InGaZnO4 (amorphous, low density, 4.75 g/cm³), Zn atom (bonded to 5 O; 2.13 Å from the defect) at an O vacancy (charge +2; the missing O was bonded to 1 In, 1 Ga and 2 Zn; nearest metals Zn at 2.0 Å, Ga at 2.1 Å, Zn at 2.1 Å, In at 2.9 Å and Zn at 3.1 Å)
functional: r²SCAN
remark: such values missed their lab check; a learned potential made the glass
C_Q(⁶⁷Zn): -24.7 MHz
asymmetry parameter η of the electric field gradient tensor: 0.23